Computed values

SrHg2 (Imma) (r2SCAN-optimized geometry with lattice parameters a < b < c) was studied in DFT (PBEsol), where its Fermi velocity averaged over the Fermi surface equals 6.18 ×10⁵ m/s.

hydrolytic cleavage of the vanadium–oxygen bond of the V2O5 model compound VO(OH)2-OVO(OH)2 by H2O in an aqueous medium (3 extra explicit H2O, pure water, hydrolysis reaction) was studied in LC-ωPBE-D3(BJ)/SMD//B3LYP-D4 (remark: this method missed its lab check; the metal has fewer neighbors than in many solids, so may react far more easily than its film; the metal may hold too few waters; ωB97M-V's barriers on metals are below measured ones; forms with a further bridge, which can be much lower, were left out), where its ΔG‡ at 25 °C (maximum rise in G from the reactants or any prior minimum) equals 65.1 kJ mol⁻¹ and its lg(k/s⁻¹) per bond from Eyring theory in pure H2O at 25 °C equals 1.4.

The 21 non-hydroxyl O atoms (those within 4 Å of the defect) at an O vacancy holding two H (charge +2; as one H on metal and a hydroxyl; the missing O was bonded to 3 Zn; nearest metals Zn at 1.8 Å, Zn at 2.2 Å, Zn at 2.5 Å, Zn at 3.2 Å and In at 3.7 Å) in InGaZnO4 (amorphous, quench rate = 270 K/ps) was studied in DFT (r2SCAN) (remark: not checked against measurements; a learned potential made the glass; without the cell's charged background, about 0.2 eV higher per unit of positive charge), where its site-averaged initial-state O 1s CLBE shift relative to the same sites without the defect equals 0.12 eV.

Within hybrid DFT (HSE06), Ga-site Mn in beta-Ga2O3 (charge 0, spin 2, on the Ga site with 6 O at a mean 2.00 Å, about C1 symmetry, nucleus: O with 3 Ga at 1.84 to 2.03 Å and 1 Mn at 2.21 Å, 2.21 Å from the atom with the most spin) is found to have an isotropic part of the ¹⁷O hyperfine tensor of -12.0 MHz, a ¹⁷O dipolar hyperfine coupling T (A∥ = a_iso + 2T) of -2.42 MHz, a site spin magnetisation (Voronoi-cell integration) of 0.057 electrons, a s contribution to the site's PAW-sphere spin magnetisation of 0.005 electrons and a p contribution to the site's PAW-sphere spin magnetisation of 0.037 electrons.

Within transition-state theory on r2SCAN+rVV10, the etch step (*Si)2(*SiH)Ge(OH) + H2O(g) → (*Si)2Ge(OH)2 + *SiH2 (H2O breaking the Ge-Si dimer bond) on H-terminated Si0.5Ge0.5(100)-(2×1) with one H per dimer atom (reacting Ge: initial d(Ge-O) = 1.81 Å, d(Ge-Si) = 2.40, 2.42, 2.46 Å, 2.46 Å bond broken, 1.22 nm² supercell) (remark: this method missed its lab check on barriers; one random arrangement of the alloy) is found to have a log10 of the forward rate per vacant site (s⁻¹) from the gas at a reactant partial pressure of 1 Torr and 25 °C of -14.4, a log10 of the forward rate per vacant site (s⁻¹) from the gas at a reactant partial pressure of 1 Torr and 250 °C of -7.2, a log10 of the forward rate per vacant site (s⁻¹) from the gas at a reactant partial pressure of 1 Torr and 600 °C of -3.3, a log₁₀ of the surface reaction rate constant k (s⁻¹) from the adsorbed state at 25 °C of -12.5, a log₁₀ of the surface reaction rate constant k (s⁻¹) from the adsorbed state at 250 °C of -2.1 and a log₁₀ of the surface reaction rate constant k (s⁻¹) from the adsorbed state at 600 °C of 3.4.

Within HSE06 + one-dimensional multiphonon theory, Pt on Si's site in beta-Si3N4 (P63/m) (net spin 1 μB at charge -3 and 0 μB at charge -4) (remark: an unsure charge correction; the repulsion is overstated; depends on where the coupling is taken; such values missed their lab check badly, and real capture can be far faster) is found to have a σ_n(T = 300 K) for direct multiphonon capture of an electron at a defect of charge -3 of 6.9e-23 cm², a σ_n(T = 450 K) for direct multiphonon capture of an electron at a defect of charge -3 of 7.3e-22 cm², a direct multiphonon electron capture coefficient at 300 K for the defect in charge state -3 of 9.5e-16 cm³/s and an activation energy of the electron capture cross-section near 300 K, charge state -3 of 0.16 eV.

a single ruthenium adatom on Cu(111) whose surface layer is a quarter Ag was studied in r2SCAN+rVV10 (remark: the added element's arrangement is assumed), where its nearest-neighbor Cu distance at the saddle point of the minimum-barrier hop equals 2.31 Å, its height above the topmost atom of the clean surface at the saddle point of the lowest-barrier hop equals 1.60 Å, its Bader charge at the saddle point for the most favorable hop equals 0.14 e and its magnitude of the adatom's Hirshfeld spin moment at the transition state of the lowest-barrier hop equals 2.66 Bohr magnetons.

Au⁻ production from gas-phase AuCl by electron attachment with Cl atom loss was studied in PBE0-D3(BJ)//ωB97X-D3(BJ) (remark: not checked against measurements), where its minimum energy thermochemically required for the reaction at 0 K equals 0.85 eV.

an isolated neutral Ca–Ge atom pair (lowest-energy state found, classical scattering from the repulsive branch, as a function of c.m. collision energy) was studied in scalar-relativistic ωB97M-V (remark: not checked against measurements), where its σ_m at 100 eV equals 3.81 Å², its σ_m at 300 eV equals 2.22 Å², its σ_m at 1000 eV equals 1.09 Å² and its σ_m at 3000 eV equals 0.545 Å².

Within r2SCAN ΔSCF on r2SCAN+rVV10 geometries, a Cl atom (bonded to 3 Ru of the surface; one of 4 alike) of reacted SnCl4 (split into Sn (on Ru) and 4 × Cl (on Ru)) on bare Ru(0001) (coverage 0.99 per nm²) (remark: its lab check passed, but had no case like this; other products may be lower) is found to have a Cl 2p3/2 binding energy (referenced to the Fermi level, calibrated to one measured line) of 198.80 eV.

Within rev-vdW-DF2, the band of the rock of NH2 bonded to two Mo (one mode per cell) at the reacting site after the step NH3 → NH2* + H* (NH3 dissociates at a bond to H) on pristine Mo(110) slab (A_cell = 1.1 nm²) (remark: not checked against measurements; the product may have lower forms) is found to have an infrared intensity I_⊥ (per cell, field perpendicular to the surface plane) of 0.1 km/mol.

Within DFT (PBEsol), 5-atom W nanocluster on adsorbate-free beta-Mo2N(001) (most stable 3D or vertical isomer) is found to have a minimum W-W interatomic distance in the cluster of 2.44 Å, a minimum distance to surface N atoms of 2.03 Å, a net Bader charge of the cluster of 0.53 e, a net spin magnetisation of the cluster by Hirshfeld partitioning of 0.0 Bohr magnetons and an energy to detach the cluster from the support with its shape held frozen (positive if bound) of 14.34 eV.

An O atom (neighbours Ga at 2.01 Å (which has 4 O), In at 2.14 Å (6 O), In at 2.23 Å (5 O), In at 2.35 Å (6 O); 2.87 Å from the defect) at an O vacancy (charge +1; the missing O was bonded to 1 In, 1 Ga and 1 Zn; nearest metals Ga at 1.8 Å, In at 2.3 Å, Zn at 2.6 Å, Ga at 3.4 Å and Zn at 3.5 Å) in a-In–Ga–Zn–O with cation ratio In:Ga:Zn = 2:1:1 was studied in DFT (r2SCAN) (remark: a learned potential made the glass; it may ionize in a larger cell; this form is never the stable one in HSE06), where its atomic s spin population ρ_s in the PAW sphere equals 0.007 electrons and its p spin population ρ_p inside the atom's PAW sphere equals 0.036 electrons.

Mo(CO)5 adsorbed on Si-terminated Mo3Si(110) was studied in optB88-vdW//rev-vdW-DF2 (remark: the same calculation in rev-vdW-DF2 missed its lab check; a bond is so stretched that an adsorbate may be little more than its pieces), where its formation energy referenced to solid Mo and gas-phase CH4, H2O and H2 equals 7.29 eV.

the β polymorph of Ga2O3 (C2/m) with 9.5×10²⁰ fluorine atoms per cm³ in place of 1.67% of its oxygen atoms (periodic array of neutral dopants, site beside 3 Ga (1 of them tetrahedral), at the undoped r2SCAN lattice, site symmetry m) was studied in DFT (r2SCAN) (remark: not checked against measurements; another form is close in energy, and other methods may prefer it), where its spin–orbit coupling (SOC) contribution to the Fermi level position above the conduction band bottom for rigid-band filling of the pure host to the same electron density equals 0.000 eV.

Within PBE0-D3(BJ)//ωB97X-D3(BJ), the reaction GeH2(NH2)(g) + e⁻ → GeH(NH2)(g) + H⁻(g) (remark: not checked against measurements) is found to have a minimum energy thermochemically required for the reaction at 0 K of 1.14 eV.